## intermetallic LaGa₄ [I4/mmm]
vdW-DF results
volume: 23 Å³ per atom

## barium strontium chloride (Ba₂SrCl₆) [P-62m], +1.5% shear strain between [1-100] and [0001]
DFT-PBEsol results
remark: without LO-TO splitting
top optical phonon: 228 cm⁻¹

## SbScSe₃ [P2₁/m]
r2SCAN0 results
computed band gap: 1.7 eV

## γ-CuI [F-43m]
DFT (LDA) results
shear modulus (Hill average): 18.42 GPa
Young's modulus (Hill average): 49.83 GPa
elastic constant C11: 70.50 GPa
elastic constant C12: 49.25 GPa
elastic constant C44: 26.62 GPa
lab value: C11 45.1 GPa (sphalerite), C12 30.7 GPa (sphalerite), C44 18.2 GPa (sphalerite)

## Al₃As₆Ga₄P [R3m], -3% uniaxial strain along [0001]
DFT-PBEsol results
remark: without LO-TO splitting
top optical phonon: 408 cm⁻¹

## palladium gold germanide (Pd₄Au₄Ge) [I4/mmm]
r2SCAN+rVV10 results
volume: 16 Å³ per atom

## In2AlGaSe4 [P1], -0.8% biaxial strain in the (001) plane
DFT-PBEsol results
longest distance from Ga to its first shell of neighbours: 2.448 Å
strain normal to the (001) plane: 0.711 %

## intermetallic Hf₃Zr [Pm-3m]
DFT-r2SCAN results
remark: without LO-TO splitting
top optical phonon: 146 cm⁻¹

## Sr2Fe2OSe2F2 [I4/mmm]
DFT-r2SCAN results
net moment: 0.9 μB per atom

## lithium hafnium chloride (Li₂HfCl₆) [R-3], -3% uniaxial strain along [11-20]
HSE06+D3 results
computed smallest direct gap: 5.695 eV
energy relative to the unstrained cell: 3.017 meV/atom
uniaxial stress, positive in tension: -1.371 GPa

## beryllium magnesium selenide (BeMg₃Se₄) [R3m]
PET-OMat-S (machine-learned potential) results
energy of formation: -1.1 eV per atom

## GaSb3STe5 [R3m], at 4 GPa
rVV10 results
lowest optical phonon at the zone centre (negative if imaginary): 27.67 cm⁻¹